DFT results

- MgAg2SiTeSe3 in Cm: PET-OMat-S (machine-learned potential) ΔEf -0.44 eV/atom
- Cs2RbLaF6 in No. 225: SOGGA V/N 24.1 A^3/atom
- MoReS3Se in No. 156, under an applied pressure of 4 GPa: rev-vdW-DF2 calculated energy band gap 0.00 eV
- Zr4ZnCdS in No. 2: r2SCAN ΔEf -0.63 eV/atom
- rock-salt HgSe: PET-MAD-S 1.6 (machine-learned potential) ΔE (vs. P63/mmc phase) 53.68 meV per atom
- Cs2CaPbBr6 in No. 225: r2SCAN effective mass of electrons 0.46 m_0
- L21 MnCo2Al, +1.5% (001) biaxial strain, out-of-plane dimension fixed: PBEsol+DMFT maximum long-time d-shell magnetic moment in the paramagnetic phase 3.237 μ_B, max. d-shell μ_inst 3.461 μ_B
- anti-La2O3-type Mg3N2, (11-20) biaxial strain, ε = +3%: TM V/N 11.9 A^3/atom
- La3YLu2O9 in P3m1, -2% biaxial strain in the (10-10) plane: r2SCAN lattice constant c 17.46 angstrom, crystallographic density Dx 7.612 g/cm³, average distance from each atom to its closest neighbor 2.299 angstrom, smallest first-neighbour distance of lutetium 2.154 angstrom, maximum first-shell bond length around lutetium 2.249 angstrom, out-of-plane strain normal to (10-10) 3.041 %
- Sr2Cu2MgO2Se2 in No. 139, under an applied pressure of 8 GPa: PBEsol V/N 15.0 A^3/atom
- Nb2CO2 in No. 166: rev-vdW-DF2 V/N 12.1 A^3/atom
- MnZn3S2Te2 in R-3m: r2SCAN calculated energy band gap 0.00 eV
- A15 V3Ni, -1% strain applied along the [111] axis: MEAM (force field) energy relative to the unstrained structure 0.341 meV per atom, σ (uniaxial, tension positive) -0.823 GPa
- In2AlPAs2 in No. 6, -1% strain applied along the [001] axis: r2SCAN hole effective mass mh* harmonically averaged over directions 0.163 m_0, energy relative to the unstrained structure 0.939 meV per atom, σ (uniaxial, tension positive) -1.158 GPa
- K2LaSbTe3S in No. 6: HSE06 (remark: doubtful) effective mass of electrons 0.30 m_0
- AgH2OCl in Pmma: r²SCAN+D4 (remark: doubtful) hole effective mass mh* harmonically averaged over directions 1.102 m_0
- ErZrCo2 in Fm-3m: LDA calculated energy band gap 0.00 eV
- Fe2Co4AlIn in P4/nmm: SevenNet-l3i5 (machine-learned potential) ΔEf -0.20 eV/atom
- Co2Ni3Si10 in Immm, +2.4% biaxial strain in the (001) plane: MACE-MPA-0 (machine-learned potential) energy relative to the unstrained structure 12.27 meV per atom, average in-plane normal stress (+ tensile, − compressive) 5.824 GPa
- Lu2NBi in P4/nmm: MACE-MPA-0 (machine-learned potential) V/N 22.1 A^3/atom
- Fe3B in No. 121, (100) biaxial strain, ε = -1.2%: HSE06 mean density of states in a window of roughly ±0.4 eV centred on EF 0.310 states/eV per atom, near-EF spin polarization -38.46 %, largest local spin magnetic moment μ_spin 3.050 μ_B
- C4H12Br4CuN2 in No. 15, under an applied pressure of 3 GPa: rVV10 minimum optical phonon frequency ω_min at the Γ point (imaginary modes negative) 35.91 cm⁻¹
- ScGaNb2O8 in No. 2, (010) biaxial strain, ε = +1.5%: r2SCAN V/N 11.3 A^3/atom
- La2YIn3S6 in C2/m: MVS calculated energy band gap 1.57 eV
- In3TiSn2N2 in No. 156: vdW-DF3-opt2 V/N 19.8 A^3/atom
- TlPtBiO6 in No. 149: r2SCAN mean density of states in a window of roughly ±0.2 eV centred on EF 0.148 states/eV per atom
- TiMo2S6 in No. 162, at the lattice parameters of TiSn2S6: HSE06 largest local spin magnetic moment μ_spin 1.949 μ_B
- La5Ag4Cd in No. 123, (001) biaxial strain, ε = +1%: vdW-DF-cx mean density of states in a window of roughly ±0.2 eV centred on EF 1.152 states/eV per atom
- InGa3Al2N6 in C222: PBEsol polycrystalline longitudinal sound velocity 7.520 km s⁻¹, polycrystalline transverse sound velocity 4.179 km s⁻¹, Debye temperature from elastic wave velocities 610.8 K
- TiV4W in F-43m: PBEsol mean density of states in a window of roughly ±0.2 eV centred on EF 1.533 states/eV per atom, G_VRH 43.87 GPa, isotropic Young's modulus in the Voigt–Reuss–Hill (VRH) scheme 122.9 GPa, elastic stiffness coefficient c11 280.9 GPa, elastic stiffness coefficient c12 169.2 GPa, elastic stiffness coefficient c44 37.30 GPa
- FeCoMn4 in No. 11: HSE06 mean density of states in a window of roughly ±0.4 eV centred on EF 0.363 states/eV per atom, near-EF spin polarization -39.33 %, largest local spin magnetic moment μ_spin 4.004 μ_B
- MgScRhPt in No. 111: PBEsol mean density of states in a window of roughly ±0.4 eV centred on EF 0.357 states/eV per atom, max. Γ phonon freq. (computed cell) 339.9 cm⁻¹